With rev-vdW-DF2, we obtain for a neutral vacancy on the selenium sublattice (site 1 of 7) in monoclinic Pt₃TiSSe₇ (Pm) (24-atom supercell, referenced to the pure elements) (remark: doubtful: it includes the strain energy of another functional's geometry) a formation enthalpy of 1.62 eV.

Calculations on a neutral titanium interstitial in monoclinic TiZrHf₂O₈ (Pm) (24-atom supercell, referenced to the pure elements) with MACE-MPA-0+D3(BJ) (machine-learned potential) yield a formation enthalpy of 2.30 eV.

Calculations on a neutral silicon interstitial in sinoite (disilicon dinitride oxide) (40-atom supercell, referenced to the pure elements) with MACE-MPA-0 (machine-learned potential) yield a formation enthalpy of 4.31 eV.

With optB88-vdW, we obtain for a neutral Si vacancy in NiSi (Pmmn) (32-atom cell, Ni-rich) (remark: doubtful: it includes the strain energy of another functional's geometry) a formation enthalpy of -0.05 eV.

Calculations on a neutral aluminum interstitial in dhcp aluminium (48-atom supercell, referenced to the pure elements) with AM05 yield a formation enthalpy of 3.37 eV.

Calculations on a neutral germanium interstitial in phenacite-type trigermanium tetranitride (42-site supercell, μ_N at the N-rich limit) with DFT-PBEsol yield a formation enthalpy of 4.82 eV.

With PET-OMat-S (machine-learned potential), we obtain for a neutral vacancy on the sulfur sublattice (site 3 of 4) in monoclinic Li₄GeSiS₆ (Cm) (36-atom supercell, referenced to the pure elements) a formation enthalpy of 2.54 eV.

Calculations on neutral hydrogen at an interstitial site in orthorhombic ordered W₀.₅Mo₀.₅N (Pmm2) (32-atom supercell, referenced to the pure elements) with DFT-r2SCAN (remark: doubtful: it includes the strain energy of another functional's geometry) yield a formation enthalpy of 1.43 eV.

With DFT (LDA), we obtain for neutral hydrogen at an interstitial site in orthorhombic stannous sulfide (Pnma) (32-site supercell, μ_S at the S-rich limit) (remark: doubtful: it includes the strain energy of another functional's geometry) a formation enthalpy of 0.67 eV.

With MACE-MPA-0 (machine-learned potential), we obtain for a neutral vacancy on the titanium sublattice in tetragonal TiLuSi (P4/nmm) (24-atom supercell, referenced to the pure elements) a formation enthalpy of 1.97 eV.

With DFT-PBEsol, we obtain for a neutral O vacancy (next to 1 Hf and 2 Zr) in HfZrO4 (P21/c) (36-atom cell, from the pure elements) a formation enthalpy of 6.97 eV.

With PET-OMat-S (machine-learned potential), we obtain for a neutral vacancy on the aluminum sublattice (site 4 of 4) in monoclinic Al₆Pt₆W (Cm) (26-atom supercell, referenced to the pure elements) a formation enthalpy of 2.31 eV.

With DFT-PBE, we obtain for a neutral Tl interstitial in TlI (I4/mmm) (under +1% of biaxial strain in the (001) plane, 32-atom cell, I-rich) (remark: doubtful) a formation enthalpy of 2.92 eV.

Calculations on a neutral vacancy on the tellurium sublattice (next to 3 W) in hexagonal WNbTe₄ (P6̄m2) (24-atom supercell, referenced to the pure elements) with PET-MAD-S 1.6 (machine-learned potential) (remark: doubtful: it includes the strain energy of another functional's geometry) yield a formation enthalpy of 3.13 eV.

Calculations on a neutral arsenic-on-magnesium antisite defect (site 3 of 7) in orthorhombic InMg₁₀As (Amm2) (36-atom supercell, referenced to the pure elements) with DFT-PBEsol yield a formation enthalpy of -0.65 eV.

Calculations on a neutral gallium-on-aluminum antisite defect (site 1 of 2) in monoclinic Al₂Ga₄InSb₇ (Cm) (42-atom supercell, referenced to the pure elements) with DFT-PBEsol (remark: doubtful) yield a formation enthalpy of -0.01 eV.

With MACE-MPA-0 (machine-learned potential), we obtain for a neutral vacancy on the carbon sublattice in rhombohedral Hf₂CO (R3̄m) (28-atom supercell, referenced to the pure elements) a formation enthalpy of 2.53 eV.

Calculations on a neutral vacancy on the antimony sublattice (next to 1 Al and 3 Ga) in monoclinic Al₂GaIn₂Sb₅ (Cm) (30-atom supercell, referenced to the pure elements) with DFT (LDA) (remark: doubtful: it includes the strain energy of another functional's geometry) yield a formation enthalpy of 3.34 eV.

With DFT (LDA), we obtain for a neutral vacancy on the oxygen sublattice (next to 2 Ir and 1 W) in orthorhombic WIrO₅ (Amm2) (28-atom supercell, referenced to the pure elements) (remark: doubtful: it includes the strain energy of another functional's geometry) a formation enthalpy of 3.40 eV.

With PBE+D3(BJ), we obtain for a neutral W vacancy in MoWS4 (P-6m2) (24-atom cell, from the pure elements) a formation enthalpy of 6.42 eV.

Calculations on a neutral F interstitial in Bi2Se3 (Pnma) (40-atom cell, Bi-rich) with DFT (LDA) (remark: doubtful: it includes the strain energy of another functional's geometry) yield a formation enthalpy of -2.53 eV.

With PBE+D3(BJ), we obtain for a neutral vacancy on the cesium sublattice in tetragonal Cs₂AgInBr₆ (caesium silver indium bromide) (I4/mmm) (30-atom supercell, referenced to the pure elements) (remark: doubtful: it includes the strain energy of another functional's geometry) a formation enthalpy of 5.07 eV.

Calculations on a neutral selenium-on-tin antisite defect in NaCl-type stannous selenide (32-site supercell, μ_Se at the Se-rich limit) with DFT (LDA) (remark: doubtful) yield a formation enthalpy of 0.80 eV.

With PET-MAD-S 1.6 (machine-learned potential), we obtain for neutral carbon at an interstitial site in trigonal TiZrHfN₃ (P3m1) (24-atom supercell, referenced to the pure elements) a formation enthalpy of 4.03 eV.

With optB88-vdW, we obtain for a neutral Pd-on-Se antisite in PdSeS (P21/c) (24-atom cell, from the pure elements) a formation enthalpy of 0.99 eV.

Calculations on a neutral silicon-on-iridium antisite defect in monoclinic PtIrSi₂ (P2₁/m) (32-atom supercell, referenced to the pure elements) with PET-OMAD-S (machine-learned potential) yield a formation enthalpy of 2.19 eV.

Calculations on a neutral single vacancy in fcc copper (27-atom supercell, referenced to the pure elements) with PET-OMat-S (machine-learned potential) yield a formation enthalpy of 1.09 eV. As measured, Cu (Fm-3m) has a vacancy formation energy of 1.17 eV (monovacancy, trapping model analysis, positron annihilation).

Calculations on a neutral As-on-Ga antisite in GaAlNAs (P3m1) (36-atom cell, from the pure elements) with DFT-PBEsol yield a formation enthalpy of 1.72 eV.

Calculations on a neutral aluminum-on-indium antisite defect in rhombohedral InAlO₃ (R3c) (40-atom supercell, referenced to the pure elements) with DFT (LDA) (remark: doubtful: it includes the strain energy of another functional's geometry) yield a formation enthalpy of -3.06 eV.

With PET-OMat-S (machine-learned potential), we obtain for a neutral vacancy on the hafnium sublattice in trigonal HfTe₂ (hafnium(IV) telluride) (P3̄m1) (27-site supercell, μ_Hf at the Hf-rich limit) (remark: doubtful: it includes the strain energy of another functional's geometry) a formation enthalpy of 3.92 eV.

With DFT-r2SCAN, we obtain for a neutral N vacancy (site 4 of 4) in WMo7N8 (Pmm2) (32-atom cell, from the pure elements) a formation enthalpy of 1.62 eV.

With DFT-PBE, we obtain for a neutral vacancy on the germanium sublattice in orthorhombic ordered Pt₂Si₀.₅Ge₀.₅ (Cmmm) (24-atom supercell, referenced to the pure elements) a formation enthalpy of 2.05 eV.